Computed values

InCuPt2 (I4/mmm) by DFT (r2SCAN) → modulus of rigidity 60.0 GPa, Young's modulus (Y) 163 GPa, Poisson's coefficient ν 0.36, crystallographic density D_x 15.3 g cm⁻³, bulk modulus B 191 GPa, universal elastic anisotropy index 0.58